Computed values

## CuPt-ordered InGaSb2 (space group R3m)
PET-OMat-S (machine-learned potential) results
volume: 33.3 Å³/atom